Simulation summary

α-cristobalite SiO2(101) with 4.9 single silanols per nm², band of the bend of OH bonded to Si (mixed with the Si-O stretch of OH bonded to Si; motion of the slab's own bonds; the lower in wavenumber of 2 such; one mode per cell) at the reacting site before the step O-SiMe3* + AlMe3 → O-AlMe2* + SiMe4 (earlier: SiMe3(NMe2) binds at O-H and loses NMe2 as HNMe2), 1.6 nm² cell
functional: DFT (PBEsol)
remark: not checked against measurements; rough, from few k-points
infrared intensity (per cell, summed over both in-plane directions): 44 km/mol